Simulation summary

[DFT-r2SCAN] Nb2Fe2CoSi (Cmcm): maximum local magnetic moment = 2.49 μB, μ0M = 0.00 T, absolute value of the spin polarization at EF = 0.00 %, magnetic energy difference ΔE = E_other − EFM (lowest-energy other order) = -8 meV per magnetic atom
[DFT-PBEsol] TiTaReAu (P4/nmm): shear modulus G = 103 GPa, Young's modulus of elasticity = 268 GPa
[DFT-r2SCAN] PbHfO3 (P21/c): formation energy per atom = -2.73 eV atom⁻¹
[DFT-r2SCAN] BaLaInSiO6 (F-43m): ρ = 7.00 g/cm3, E_hull (compound itself excluded from the hull) = 190 meV per atom, crystal binding energy relative to isolated atoms = 5.87 eV atom⁻¹
[DFT-r2SCAN] Ca3Ir2 (R-3): cell volume per atom = 24.6 Å^3/atom
[DFT-HSE06] MnV2O3 (C2/m): computed minimum vertical gap between the valence and conduction bands = 2.80 eV
[r2SCAN+rVV10] RbAg2AsS4 (P3_121): shear modulus G = 16 GPa, Young's modulus of elasticity = 43 GPa
[DFT-r2SCAN] ScAlO3 (P6_3cm): formation energy per atom = -3.57 eV atom⁻¹
[HSEsol] BiCu12Cd5InGe5Te24 (C2): magnetization M = 0.00 μB/atom
[the study of doping limits (r2SCAN, against HSE06's band edges)] BaSrCuSF3 (P4/nmm): upper limit of the Fermi level under n-type doping, measured down from the CBM = 2.08 eV
[HSEsol] chalcopyrite CdSiAs2: cell volume per atom = 23.3 Å^3/atom
[DFT-r2SCAN] Co3Cu6Ag2Au2Al6 (I4/mmm) (remark: the magnetic order is undecided): magnetization M = 0.04 μB/atom